DFT results

sapphire (Al<sub>2</sub>O<sub>3</sub>), vacancy–gallium defect pair (VO–GaAl), charge -1, spin 1/2, about C1 symmetry, nucleus: O with 3 Al at 1.75 to 1.85 Å, 2.56 Å from the atom with the most spin
functional: PBEsol on HSE06 geometries
¹⁷O isotropic hyperfine coupling constant: -93.5 MHz
anisotropic part b of the ¹⁷O hyperfine interaction (A∥ = a<sub>iso</sub> + 2b): -11.1 MHz
e²qQ/h for ¹⁷O: 2.86 MHz
net spin within the atom's Voronoi cell: 0.082 electrons